RhV4W in C2/m
functional: r²SCAN
elastic constant C46: -2.3 GPa

K2La2US6 in C2/m
functional: r2SCAN+rVV10
distance to the convex hull: 61 meV per atom
E_coh per atom: 5.22 eV atom⁻¹
density ρ: 3.91 g/cc
formation energy per atom including spin-orbit coupling: -2.063 eV atom⁻¹

Hf4MnPd15 in P4/mmm
functional: r²SCAN
mean Bader atomic volume of hafnium: 12.4 Å3
mean Bader atomic volume of manganese: 11.4 Å3
mean Bader atomic volume of palladium: 16.8 Å3

Ru(HF2)F3 in C2/c
functional: r2SCAN+rVV10
electron DOS effective mass: 22 m_0
effective density of states at the conduction band edge at 300 K: 2.6e+21 cm^-3
energy distance to the next-lowest conduction band with the same spin orientation: 0.00 eV
m_h*: 7.1 m_0
valence band DOS mass: 16 m_0
N_V (300 K): 1.5e+21 cm^-3

ScHfTi in P-6m2
functional: r²SCAN
CIE L*: 80
CIELAB a*: -2
b*: 1
chroma in the CIE L*a*b* colour space: 2

C30H32N6NiO4P2S4 in P-1
functional: r2SCAN+rVV10
⟨q_Bader⟩(S): -0.95 e

As2KNiV in I-4m2
functional: r²SCAN
electron DOS effective mass: 3.2 m_0
effective density of states at the conduction band edge at 300 K: 1.5e+20 cm^-3
energy distance to the next-lowest conduction band with the same spin orientation: 0.03 eV
m_h*: 1.6 m_0
valence band DOS mass: 3.0 m_0
N_V (300 K): 1.3e+20 cm^-3

K3O8P2Tm in P2_1/m
functional: r²SCAN
remark: 4f levels left out
first-order pressure coefficient of the electronic gap: 94.7 meV/GPa
computed volume deformation potential of the band gap a_V: -5.65 eV
computed direct-gap volume deformation potential a_V: -5.57 eV
bulk modulus B: 59.7 GPa

BiO3Sr in C2/m
functional: r²SCAN
m_e* (⊥ ab): 0.20 m_0
electron effective mass along the b axis: 0.49 m_0
m_e* along a: 0.58 m_0

Cu2GaZr2 in Immm
functional: r²SCAN
shortest Cu–Cu distance: 2.41 angstrom
minimum Cu–Ga interatomic distance: 2.45 angstrom
minimum Zr–Cu interatomic distance: 2.79 angstrom

Br2Cl4Rb2Re in I4/mmm
functional: r2SCAN+rVV10
electron band mass: 2.60 m_0

Ga2Hf6Mn in P-62m
functional: r²SCAN
mean Bader atomic volume of hafnium: 17.8 Å3
mean Bader atomic volume of manganese: 21.1 Å3
mean Bader atomic volume of gallium: 23.6 Å3